Calculated properties

| Crystal | Case | Functional | Remark | BE(Hf 4f7/2) relative to E_vac of the surface prior to adsorption (single-line experimental calibration) [eV] |
|---|---|---|---|---|
| hydroxylated monoclinic HfO2 (-111) facet with 2.3 terminal OH and 2.3 μ-OH groups per nm² | surface Hf atom (bonded to 6 O, and to F of the adsorbate; 1.7 Å below the adsorbate-free surface's top heavy atom; Hf-O 2.12 to 2.26 Å, Hf-adsorbate F 1.97 Å; one of 2 alike) beside reacted NF3 (split into FN (on O) and 2 × F (on Hf)), coverage 0.76 per nm² | PBEsol ΔSCF on r²SCAN+rVV10 geometries | its lab check passed, but had no case like this; its calibration, in a metal, may not carry over; other products may be lower; less sure for a transition metal in a compound | 21.01 |
| α-cristobalite SiO2(101) surface with 4.9 single silanol groups per nm² | Hf atom (in C8H19HfN2; bonded to 2 N and C, and to 2 O of the surface) of the adsorbed product of the step O-Hf(NEt2)3* → O-Hf(NEt2)(NEtCHMe)* + HNEt2 (earlier: Hf(NEt2)4 binds at O-H and loses NEt2 as HNEt2), coverage 0.61 per nm² | PBEsol ΔSCF on r²SCAN+rVV10 geometries | its lab check passed, but had no case like this; its calibration, in a metal, may not carry over; the product may have lower forms; less sure for a transition metal in a compound | 20.50 |